When an interstitial copper atom next to lutetium replacing hafnium (Cu(i)–Lu(Hf)) in monoclinic HfO2 (P21/c) (charge +1, spin 1/2, about C1 symmetry, nucleus: Hf with 7 O at 2.05 to 2.20 Å and 1 Cu at 2.55 Å, 2.55 Å from the atom with the most spin) is calculated with r²SCAN on HSE06 geometries (remark: hardly checked against measurements for such a metal; the isotropic part lacks core polarization), the isotropic ¹⁷⁷Hf hyperfine coupling a is -5.96 MHz and the axial ¹⁷⁷Hf hyperfine coupling b (A∥ = a + 2b) is -0.31 MHz.